tetragonal Al$_6$FeMnSc$_8$ (space group I4/mmm) | PET-OMat-S (machine-learned potential) | formation energy from the elements -0.36 eV atom⁻¹
monoclinic ClCuI$_2$ (space group P2$_1$/m) | DFT (PBEsol) | formation energy from the elements -0.39 eV atom⁻¹
Mg2Cd4S4TeSe (space group Cm) | DFT (PBEsol) | formation energy from the elements -0.78 eV atom⁻¹
triclinic ordered Sn$_{0.25}$Ge$_{0.75}$S$_{0.25}$Te$_{0.5}$Se$_{0.25}$ (space group P1) | vdW-DF-cx (remark: doubtful: it includes the strain energy of another functional's geometry) | formation energy from the elements -0.23 eV atom⁻¹
tetragonal ordered W$_{0.6}$Mo$_{0.4}$Si$_2$ (space group I4/mmm) | hybrid DFT (HSE06) | formation energy from the elements -0.44 eV atom⁻¹
monoclinic PdRb$_2$SSe (space group Cm) | DFT (r2SCAN) | formation energy from the elements -1.05 eV atom⁻¹
tetragonal HfMg$_2$Zn$_3$ (space group P4/mmm) | mBEEF (remark: doubtful: it includes the strain energy of another functional's geometry) | formation energy from the elements -0.17 eV atom⁻¹
rhombohedral AuBi$_6$Pd$_3$Sb$_2$ (space group R$\bar{3}$) | DFT (r2SCAN) | formation energy from the elements -0.17 eV atom⁻¹
triclinic Al$_2$SeTe$_3$Zn (space group P1) | hybrid DFT (HSE06) | formation energy from the elements -0.69 eV atom⁻¹
trigonal CuHf$_2$Zn$_6$ (space group P$\bar{3}$m1) | BEEF-vdW (remark: doubtful: it includes the strain energy of another functional's geometry) | formation energy from the elements -0.10 eV atom⁻¹
tetragonal MoSc$_2$Si$_2$ (space group P4/mbm) | hybrid DFT (HSE06) (remark: doubtful: it includes the strain energy of another functional's geometry) | formation energy from the elements -0.72 eV atom⁻¹
monoclinic Al$_5$Ni$_2$ (space group C2/c) | DFT (PBEsol) | formation energy from the elements -0.43 eV atom⁻¹
monoclinic AlIn$_2$MnS$_8$Zn$_2$ (space group C2/m) | BLYP (remark: doubtful: it includes the strain energy of another functional's geometry) | formation energy from the elements -0.68 eV atom⁻¹
SnGe3S2TeSe (space group Cm) | DFT (PBEsol) | formation energy from the elements -0.26 eV atom⁻¹
Hf7TiC8 (space group C2/m) | DFT (LDA) | formation energy from the elements -1.05 eV atom⁻¹
orthorhombic BaGaZn (space group Pnma) | hybrid DFT (HSE06) (remark: doubtful: it includes the strain energy of another functional's geometry) | formation energy from the elements -0.33 eV atom⁻¹